With HSE06, we obtain for a neutral O interstitial defect in NaCuS [No. 194] (periodic cell with 24 atoms) a largest shift of a host atom of 0.235 Å.